First-principles data

We ran rev-vdW-DF2 on SiH4(ads) on Cl-precovered Rh(211) with an Cl areal density of 5.6 × 10^14 cm⁻² (in-plane cell area 1.07 nm²) (remark: an adsorbed state may be short-lived; only a state on top of the layer, and a chemisorbed one may have been missed; it may split as it lands) and found that its d(Si–H) in the adsorbate is 1.49 angstrom.